| formula | case | functional | remark | result |
|---|---|---|---|---|
| organosilicate glass (SiCOH) with 25% of its bridges as Si-CH$_{2}$-Si (Si$_{32}$C$_{16}$O$_{48}$H$_{32}$ model) | reaction Si-C + H2O → Si-OH + H-C of one molecule with one Si-C bond, one representative 1.86 Å Si–C bond, first shell of attacked Si: 3 O + 1 C, of leaving C: 2 H + 2 Si at 106°, 109° and 117° from the bond, values at the reaction saddle point | r²SCAN+rVV10 | the glass is a bond-switching model | imaginary normal-mode frequency with the remainder of the glass matrix immobilized 1060 cm-1; distance of the departing carbon atom from the attacked silicon atom 2.23 Å; Si(attacked)–O(molecule) distance 1.83 Å; distance between the attacking molecule's oxygen and the transferring hydrogen 1.25 Å; distance of the transferred hydrogen atom from the leaving carbon atom 1.33 Å |
| amorphous SiO$_{2}$ network averaging 1/6 OH group per Si atom (model stoichiometry Si$_{36}$O$_{75}$H$_{6}$) | reaction Si-OH + HF → Si-F + H2O of one molecule with one Si-OH bond, at one 1.6 Å bond picked for a low product, with the attacked Si bonded to 4 O, and the leaving O to 1 H and 1 Si at an angle of 118° to the bond, at the transition state | r²SCAN+rVV10 | the glass is a bond-switching model; the highest of 2 saddles | imaginary normal-mode frequency with the remainder of the glass matrix immobilized 499 cm-1; distance of the departing oxygen atom from the attacked silicon atom 1.73 Å; Si(attacked)–F(molecule) distance 2.00 Å; distance between the attacking molecule's fluorine and the transferring hydrogen 1.29 Å; distance of the transferred hydrogen atom from the leaving oxygen atom 1.11 Å |
| borophosphosilicate glass with three B and two P to 14 Si (modelled as Si28B6P4O75) | reaction B-O + HCl → B-Cl + H-O of one molecule with one B-O bond, at one 1.38 Å bond picked as typical, with the attacked B bonded to 3 O, and the leaving O to 1 B and 1 P at an angle of 142° to the bond, at the transition state | r²SCAN+rVV10 | the glass is a bond-switching model | imaginary normal-mode frequency with the remainder of the glass matrix immobilized 393 cm-1; distance of the departing oxygen atom from the attacked boron atom 1.55 Å; B(attacked)–Cl(molecule) distance 2.31 Å; distance between the attacking molecule's chlorine and the transferring hydrogen 1.75 Å; distance of the transferred hydrogen atom from the leaving oxygen atom 1.09 Å |